Calculated properties

formula	symmetry	case	functional	E$_{surf}$ [J/m²]
Rh$_{2}$Si(112) surface	I4/mcm	-	DFT-r2SCAN	1.9
Mg$_{4}$GeN$_{4}$(010) surface	P$\bar{1}$	-	DFT-r2SCAN	1.7
Ag$_{2}$ZnSiS$_{4}$(010) surface	Pc	-	r2SCAN+rVV10	0.4
Mg$_{2}$CdZnS$_{4}$(102) surface	I$\bar{4}$2m	-	DFT-r2SCAN	0.6
AlB2-type zirconium diboride(11$\bar{2}$0) surface	-	-	DFT-r2SCAN	3.6
ZrMnGe(112) surface	Pnma	-	DFT-r2SCAN	1.8
Y$_{3}$CuGe$_{3}$(001) surface	Imm2	-	DFT-r2SCAN	0.9
Cu$_{5}$Ge$_{2}$(191) surface	Cmcm	-	DFT-r2SCAN	1.2
Hf3AlGe5	Amm2	(102) surface	DFT-r2SCAN	1.4
Sr$_{4}$Bi$_{3}$(100) surface	I$\bar{4}$3d	-	DFT-r2SCAN	0.5
Sc$_{6}$Pt$_{5}$(001) surface	Immm	-	r2SCAN+rVV10	1.5
Sn15Be16AgAs32(110) slab	P-4	-	DFT-r2SCAN	0.8